Within DFT (r2SCAN), BaTi5O11 in P21/c (on the r2SCAN+D4 structure) (remark: of the electrons alone, at long wavelengths) is found to have a RI of 2.33 and a birefringence of 0.0711.

Within revTPSS, FeSi2 (iron disilicide) in Cmce, orthorhombic is found to have a spin moment at the Fe site of 0.00 μ_B.